{"compound": "interstitial-type O defect near the interface of an orthorhombic Hf0.5Zr0.5O2(100) layer on non-crystalline Al2O3", "system": "2.4 Å into the amorphous Al2O3 from interface 1, bonded to 4 Al at charge 0, bonded to 3 Al at charge -2", "method": "TASK", "remark": "one site in one model; not converged with the cell's size; the same calculation in HSE06 missed its lab check", "ε(0/-2) − E_VBM (orthorhombic Hf0.5Zr0.5O2) [eV]": 1.76}